Within PET-MAD-S 1.6 (machine-learned potential), monoclinic Ba3MoO6 (C2/m) (shear strain of +2.25% between the [100] and [010] directions) is found to have a total energy per atom referenced to zero strain of 0.248 meV per atom and a shearing stress (τ) of 0.244 GPa.
Within DFT-LDA, monoclinic AuPb4P2 (C2/m) is found to have a N(E) within ~0.2 eV of EF of 0.348 states/eV per atom.
Within HSE, rhombohedral La4Zn2Ga (R-3m) is found to have a heat of formation of -0.30 eV/atom.
MgLa2MoO6 (R-3) was studied in LDA+U, where its maximum atom-resolved spin moment equals 1.400 Bohr magnetons.